First-principles data

CuCdAlTe₃ (space group Cm) by an optimally tuned hybrid (PBE-based, with a spin-orbit correction) -> calculated smallest vertical gap minus fundamental gap at the optimally tuned hybrid level 0.00 eV
LiSO3F (space group C2/m) by an optimally tuned hybrid (PBE-based) -> calculated smallest vertical gap minus fundamental gap at the optimally tuned hybrid level 0.00 eV, SR exact-exchange weight from optimal tuning 45.2 %, position variance ⟨r²⟩ − ⟨r⟩² of the tuning Wannier function 2.51 Å²
MgGeP2 (space group I-42d) by an optimally tuned hybrid (PBE-based, with a spin-orbit correction) -> calculated smallest vertical gap minus fundamental gap at the optimally tuned hybrid level 0.00 eV
double perovskite Sr₂YNbO₆ by an optimally tuned hybrid (PBE-based, with a spin-orbit correction) -> calculated smallest vertical gap minus fundamental gap at the optimally tuned hybrid level 0.03 eV
wolframite-type ScTaO4 (space group P2/c) by an optimally tuned hybrid (PBE-based, with a spin-orbit correction) -> calculated smallest vertical gap minus fundamental gap at the optimally tuned hybrid level 0.00 eV
chalcopyrite MgSnAs₂ by an optimally tuned hybrid (PBE-based, with a spin-orbit correction) -> calculated smallest vertical gap minus fundamental gap at the optimally tuned hybrid level 0.00 eV
BaSnS₃ (space group Pnma) by an optimally tuned hybrid (PBE-based, with a spin-orbit correction) -> calculated smallest vertical gap minus fundamental gap at the optimally tuned hybrid level 0.25 eV
hexagonal delafossite CuScO₂ by an optimally tuned hybrid (PBE-based, with a spin-orbit correction) -> calculated smallest vertical gap minus fundamental gap at the optimally tuned hybrid level 0.07 eV
Hg₃SiS₂F₆ (space group P3̄m1) by an optimally tuned hybrid (PBE-based, with a spin-orbit correction) -> calculated smallest vertical gap minus fundamental gap at the optimally tuned hybrid level 0.38 eV
AgCuAl₂Te₄ (space group I4̄) by an optimally tuned hybrid (PBE-based, with a spin-orbit correction) -> calculated smallest vertical gap minus fundamental gap at the optimally tuned hybrid level 0.00 eV
CaC₂O₄ (space group Pmna) by an optimally tuned hybrid (PBE-based) -> calculated smallest vertical gap minus fundamental gap at the optimally tuned hybrid level 0.07 eV, SR exact-exchange weight from optimal tuning 37.2 %, position variance ⟨r²⟩ − ⟨r⟩² of the tuning Wannier function 1.47 Å²
spinel ZnIn₂O₄ by an optimally tuned hybrid (PBE-based, with a spin-orbit correction) -> calculated smallest vertical gap minus fundamental gap at the optimally tuned hybrid level 0.02 eV